Simulation summary

A neutral Mg vacancy (site 3 of 3) in Mg5HfAu6 in P-1 (24-atom cell) was studied in r²SCAN, where its mean radial displacement of the defect's first coordination shell (positive outward) equals -0.160 Å and its maximum host-atom displacement equals 0.197 Å.
Within HSE, a (100) thin film of Sc5GeS5 (with a thickness of about 11 Å, orientation given in the ordered crystal's own axes) is found to have a N(E) within ~0.2 eV of EF of 0.288 states/eV per atom.
Within r2SCAN+D3(BJ)-ATM, strontium tellurate(100) surface in Pbcn (8.4-Å-thick slab) is found to have a specific surface energy of 1.09 J/m^2.
Within OFR2, intermetallic YbRh2 in Fd-3m (remark: 4f moments left out) is found to have a N(E) within ~0.4 eV of EF of 1.020 states/eV per atom and a largest local magnetic moment (spin contribution) of 0.000 μ_B.
the lead cadmium tin telluride Pb2CdSnTe4 in P4mm was studied in r²SCAN, where its length of lattice vector a equals 4.534 Å and its unit-cell parameter c equals 12.71 Å.
Within r²SCAN, intermetallic HfTa5Ir10 in P2/m is found to have a calculated band gap of 0.00 eV.
Within optB88-vdW, a manganese-for-antimony substitution (MnSb) in famatinite Cu3SbS4 in I-42m (substitution level 1/4) (remark: doubtful: it includes the strain energy of another functional's geometry) is found to have a ΔE_sub of -1.01 eV.
Within r2SCAN+rVV10, the manganese bismuth sulfide MnBi2S4 in P-1 (remark: not the ground state) is found to have a largest local magnetic moment (spin contribution) of 4.481 μ_B.